At the r2SCAN ΔSCF on HSE06 geometries level, a Si atom (bonded to 2 O at 1.65 Å, 1 B at 1.98 Å and 1 Si at 2.41 Å; bonded to the added B; 0.5 Å into the amorphous SiO2 from the interface) at a Si dangling bond (backed by three Si, a centre of the Pb family) with B in place of the Si (charge 0; 1.2 Å into the Si from the interface) in a stack of Si(001) with an overlayer of SiO2 (model 3) (remark: atoms' shifts narrowly missed their lab check; one small model of the interface; the frozen core made Si's shifts 12% too large in test molecules; includes this model's interface dipole) shows a ΔEB(Si 2p) referenced to the mean EB inside the Si without the defect of 1.77 eV.